When In2PAs [P-4m2] (at 4 GPa) is calculated with PBEsol, the theoretical smallest direct gap is 0.221 eV.
When Hf1 Si4 V3 [Pm] is calculated with PBE, the density of states within about 0.2 eV of the Fermi level is 0.755 states/eV per atom.
When O8 Ti3 V1 [P4̄m2] (+0.8% [001] uniaxial strain) is calculated with PBE, the mean transverse strain is -0.234 %.
When Al2 As5 Ga4 Sb1 [P3m1] is calculated with MACE-MPA-0 (machine-learned potential), the bulk modulus is 65 GPa.
When Ca1 Cd1 F4 [P4/mmm] ((100)-plane biaxial strain: -1.6%) is calculated with LDA, the hole mass (harmonic mean over directions) is 1.913 m_e, the energy relative to the unstrained cell is 3.490 meV/atom and the mean in-plane stress, positive in tension is -2.734 GPa.
We ran PBE on Al1 Nb1 Ru2 [Fm3̄m] (under 1.5 GPa) and found that its density of states within about 0.2 eV of the Fermi level is 0.078 states/eV per atom.
When Al1 Ga2 In1 Sb4 [P3m1] is calculated with MACE-MPA-0 (machine-learned potential), the elastic constant C44 is 20.85 GPa, the Poisson's ratio (Hill average) is 0.287, the Vickers hardness (empirical estimate) is 3.512 GPa, the longitudinal speed of sound in a polycrystal is 3.909 km/s, the transverse speed of sound in a polycrystal is 2.136 km/s and the elastic Debye temperature is 225.1 K.
We ran SevenNet-l3i5 (machine-learned potential) on B2 Fe1 Ni1 [Pmc2₁] and found that its volume is 8.1 Å³ per atom.